Formula; System; Theory; Remark; Direction-averaged optical permittivity
Pca2₁ HfO2 with 6.25% Te on the cation sites; 0 GPa, Hf30Te2O64 quasirandom supercell, single configuration; PBEsol; not checked against measurements; 5.31